Calculated properties

According to Boltzmann transport with scattering in proportion to the density of states (r2SCAN's bands fitted to HSE06's, with spin-orbit coupling), ScWB4 (space group Pbam, no. 55) (temperature: 600, bands: hse06, doping: 20) has a thermoelectric power for 10²⁰ electrons/cm³ at 600 K assuming a relaxation time inversely proportional to the density of states of -229 uV/K and a Seebeck coefficient at 600 K and a hole concentration of 10²⁰ cm⁻³ (scattering rate proportional to the DOS) of 139 uV/K.